Computed values

r²SCAN predicts that the SnCdTe₃(112̄0) surface (R3m) (6.6 Å thick film) has a WF of 5.03 eV.
GGA-PBEsol predicts that the MoHfN₂(112̄0) surface (P6̄m2) (4.5 Å thick film) has a WF of 3.76 eV.